Calculated properties

Sr2YZn6 (P6/mmm, No. 191) by DFT (r2SCAN) => wavelength of the dip in R(λ) 390 nm, dip reflectivity R_dip 29 %